DFT results

Crystal, System, Method, Remark, Result
the reaction Si2H6* → SiH3SiH2* + H* on Co/Si-terminated CoSi(100) precovered with 3.2 Me-amd per nm², "1.56 nm² cell, Me-amd: N,N'-dimethylacetamidinate", harmonic transition-state theory on rev-vdW-DF2, this method missed its lab check on clean surfaces' barriers; the layer has a lower arrangement that the search missed, "log10 of the reactive sticking coefficient at 300 °C, neglecting site blocking by the layer 0.0"
(101) surface of α-cristobalite SiO2 with a single-silanol density of 4.9 nm⁻², "etch step (*O)3Si(CH3) + Cl(g) → (*O)3Si(CH2•) + HCl(g) (Cl• taking H), in-plane cell area of 1.63 nm²", r²SCAN+rVV10, -, "vacuum-aligned highest occupied level of the product slab, free of gaseous products -6.41 eV; lowest unoccupied eigenvalue of the reacted slab, referenced to the vacuum level, with no gas-phase products present -3.18 eV; dipole moment change Δμ_z per cell (z pointing out of the surface, after minus before the step, any volatile product removed) 0.00 e Å"